First-principles data

crystal & system & theory & remark & result \\
\hline
amorphous SiO2 with 4.1 OH per nm² & reaction [C2H3O2]* + Mo(C6H6)2 → [C2H3O2]Mo(C6H6)* + C6H6 at a full inhibitor layer of acetic acid (bound by AcOH + OH* → C2H3O2* + H2O; 3.4 per nm²), 1.45 nm² cell & optB88-vdW//r2SCAN+rVV10 & not checked against measurements; from a constrained structure, not a true saddle; one patch of a glass that a learned potential made; the slab has a lower form & activation barrier from the adsorbed state 1.86 eV \\
otherwise hydrogen-terminated silicon (001)-(2×1) with one germanium atom in the nearest equivalent top site not bonded to the reaction site & reaction SiHCl3(g) → SiHCl2* + Cl* (dissociative adsorption) at the two atoms of one dimer (bare Si and bare Si), surface cell area 2.36 nm² & HSE06-D3(BJ)//r2SCAN+rVV10 with a ωB97M-V cluster correction & r2SCAN+rVV10 missed its lab check on barriers & activation energy from the adsorbed state 0.21 eV; ΔE$_{TS}$ with reactants at infinite separation as reference -0.29 eV; reverse barrier 2.25 eV; max(E$_j$ − E$_i$) over all states i and later states j of the reaction path 0.21 eV \\
bare W(110) slab & reaction C2H5S* → C2H5* + S* at a full inhibitor layer of ethanethiol (bound by EtSH → C2H5S* + ½ H2; 6.1 per nm²), 1.48 nm² surface unit cell & rev-vdW-DF2//r2SCAN+rVV10 & r2SCAN+rVV10 missed its lab check on layers' densities and losses; other bonds change too & energy barrier to reaction 0.55 eV \\
Si(100)-(2×1):Cl with one Cl per dimer atom & etch step (*Si)2(*SiCl)Si• + ClF3(g) → (*Si)2(*SiCl)SiF + ClF2(g) (the dangling bond taking F from ClF3), 1.18 nm² supercell & r2SCAN+rVV10 & this method missed its lab check on barriers; no saddle was found; semilocal DFT tends to lower or remove radicals' barriers & forward barrier from the starting geometry of the path 0.00 eV \\